First-principles data

formula, symmetry, case, method, remark, result
Al2BN2As, "P3m1, trigonal", in the unit cell of Al2BN2P, PBEsol, -, DOS within ~0.4 eV of EF 0.206 states/eV per atom
Ti3W2Rh, P4/mmm, -, r2SCAN, -, DOS within ~0.4 eV of EF 0.939 states/eV per atom
Np2S5, "P4_2/nmc, tetragonal", -, HSE06, -, DOS within ~0.4 eV of EF 0.268 states/eV per atom; DOS spin polarization near EF 65.69 %
gallium(III) antimonide, "Pa-3, cubic", -, r2SCAN, -, DOS within ~0.4 eV of EF 0.135 states/eV per atom
Hf3Cr2In3, Immm, no spin, HSE06, -, DOS within ~0.4 eV of EF 0.631 states/eV per atom
HgSnAs2, "Pmm2, orthorhombic", -, r2SCAN, doubtful, DOS within ~0.4 eV of EF 0.101 states/eV per atom
Nb2MoWPt2Al10, Fmm2, at 10 GPa, SCAN+rVV10, -, DOS within ~0.4 eV of EF 0.395 states/eV per atom
Hf4WSe5Te5, P3m1, -, LAK, "doubtful: the average over energy may be far from the value at the Fermi level itself, and can even change the other way", DOS within ~0.4 eV of EF 0.261 states/eV per atom
HfTi2PdNi3P4, Pm, "+2% biaxial strain in the (001) plane, other dimensions held", PBEsol, -, DOS within ~0.4 eV of EF 0.402 states/eV per atom; strain energy 12.96 meV atom⁻¹; mean in-plane normal stress in the tension-positive convention 7.091 GPa
Sc7Ni2Te2, "Imm2, orthorhombic", "ε_[100] = +1.5%, uniaxial", r2SCAN, -, DOS within ~0.4 eV of EF 0.854 states/eV per atom; strain energy 1.522 meV atom⁻¹; tension-positive uniaxial stress 1.417 GPa
WNbO4, "I4_1md, tetragonal", in the unit cell of WVO4, LDA, -, DOS within ~0.4 eV of EF 0.292 states/eV per atom
SnSi6C3Ge4, "Imm2, orthorhombic", -, r2SCAN, -, DOS within ~0.4 eV of EF 0.118 states/eV per atom
Ru3Ir, "P3m1, trigonal", -, WC, -, DOS within ~0.4 eV of EF 0.812 states/eV per atom
BaPtSi, "P2_13, cubic", -, rSCAN, -, DOS within ~0.4 eV of EF 0.274 states/eV per atom
CoPdO3, "R-3, rhombohedral", -, OFR2, -, DOS within ~0.4 eV of EF 0.646 states/eV per atom
Ba6Zn2HgIn3, Immm, -, PBEsol, -, DOS within ~0.4 eV of EF 0.721 states/eV per atom
BaFePdP2, "F222, orthorhombic", in the unit cell of BaFeNiP2, optB88-vdW, -, DOS within ~0.4 eV of EF 0.745 states/eV per atom
La2NiAs, "Pnma, orthorhombic", -, r2SCAN, -, DOS within ~0.4 eV of EF 0.705 states/eV per atom; shear modulus (VRH average) 30.05 GPa; Young's modulus (Voigt–Reuss–Hill average) 77.83 GPa; νH 0.295; polycrystalline longitudinal elastic wave velocity vl 3.876 km s⁻¹; polycrystalline transverse sound velocity 2.089 km s⁻¹
MgCoPtIn, "P4/mmm, tetragonal", -, r2SCAN-L, -, DOS within ~0.4 eV of EF 0.645 states/eV per atom
ordered Hf0.5Ti0.5Ag5, "I4/mmm, tetragonal", -, AM05, -, DOS within ~0.4 eV of EF 0.572 states/eV per atom
SrCa3Ru2Ga2, Cm, +3.38% shear strain between [010] and [100], HSE06, -, DOS within ~0.4 eV of EF 0.552 states/eV per atom; strain energy 1.641 meV atom⁻¹; σ_shear 0.528 GPa
CaCoIn, "Pnma, orthorhombic", in the unit cell of CaRhIn, r2SCAN+rVV10, -, DOS within ~0.4 eV of EF 0.577 states/eV per atom; DOS spin polarization near EF -19.87 %; max. atomic spin moment ms 1.823 Bohr magnetons
BaFeNiP2, "F222, orthorhombic", -, MGGAC, -, DOS within ~0.4 eV of EF 0.506 states/eV per atom; max. atomic spin moment ms 2.370 Bohr magnetons
Mo4CrSi3, "I4/mcm, tetragonal", +1% equibiaxial strain in (100), r2SCAN, -, DOS within ~0.4 eV of EF 0.673 states/eV per atom; strain energy 3.785 meV atom⁻¹; mean in-plane normal stress in the tension-positive convention 4.464 GPa
Hf4CN3, "C2/c, monoclinic", shear strain of +4.5% between the [010] and [100] directions, optB88-vdW, -, DOS within ~0.4 eV of EF 0.263 states/eV per atom
CrAu5, "Pm, monoclinic", -, r2SCAN, -, DOS within ~0.4 eV of EF 0.327 states/eV per atom; max. atomic spin moment ms 3.859 Bohr magnetons
PdNi, "Cmcm, orthorhombic", in the ferromagnetic phase, mBEEF, -, DOS within ~0.4 eV of EF 1.179 states/eV per atom; DOS spin polarization near EF -73.10 %; max. atomic spin moment ms 0.961 Bohr magnetons
UNi2B2C, "I4/mmm, tetragonal", "ε_[110] = +0.75%, uniaxial", PBEsol, -, DOS within ~0.4 eV of EF 1.004 states/eV per atom; max. atomic spin moment ms 1.017 Bohr magnetons; strain energy 0.723 meV atom⁻¹; tension-positive uniaxial stress 2.724 GPa
SrMoFeP2, "I-4m2, tetragonal", ↑↑ spin arrangement, LDA, -, DOS within ~0.4 eV of EF 0.794 states/eV per atom; DOS spin polarization near EF -20.75 %; max. atomic spin moment ms 1.330 Bohr magnetons
Zr5BSn3, P63/mcm, -0.5% uniaxial strain along [1-100], PBEsol, -, DOS within ~0.4 eV of EF 0.586 states/eV per atom; strain energy 0.367 meV atom⁻¹; tension-positive uniaxial stress -1.079 GPa
Fe2AlGe, "Fmm2, orthorhombic", -, vdW-DF2, -, DOS within ~0.4 eV of EF 0.888 states/eV per atom; max. atomic spin moment ms 0.000 Bohr magnetons
U2RhCd8, P4/mmm, -, LDA, -, DOS within ~0.4 eV of EF 1.121 states/eV per atom